DFT results

| Compound | Symmetry | Theory | Remark | Formation energy [eV/atom] |
|---|---|---|---|---|
| Sr2HfPtO6 | C2/m | WC | doubtful: it includes the strain energy of another functional's geometry | -2.56 |